r²SCAN+U gives La3NpO7 (P-1) a magnetization M of 0.18 μ_B/atom.

r²SCAN+U predicts that the magnesium cobalt oxide MgCo4O8 (R3m) has a magnetization M of 0.00 μ_B/atom.

DFT (r2SCAN) predicts that the bismuth cadmium iridium oxide Bi2CdIrO8 (Cmmm) has a magnetization M of 0.00 μ_B/atom.

r²SCAN+U gives V3O3(PO4)2 (P21/c) a magnetization M of 0.19 μ_B/atom.